{"formula": "excess carbon atom in a-TiN", "case": "in one cell, at the most stable site, with nearby atoms Ti 2.10, Ti 2.12, Ti 2.13, Ti 2.15, Ti 2.20, Ti 2.28 Å away", "xc": "DFT (r2SCAN)", "remark": "a most stable site has a host atom moved to another place, and a lower one may have been missed; a learned potential made the glass", "lowest of the three C vibrational frequencies with host atoms fixed [cm^-1]": 459, "middle of the three C normal-mode frequencies in a rigid host [cm^-1]": 546, "ω_max of the three C vibrational modes in the frozen-host approximation [cm^-1]": 638}
{"formula": "Al-terminated NiAl(100) with C at the transition state for inward diffusion", "case": "1.5 C atoms/nm², between its most stable site up to 2.15 Å deep and that 2.15 to 4.3 Å deep", "xc": "rev-vdW-DF2", "frequency ν of the softer of the two C vibrations perpendicular to the diffusion path, host held fixed [cm^-1]": 546, "C vibrational frequency (higher of two transverse modes, frozen lattice) [cm^-1]": 752}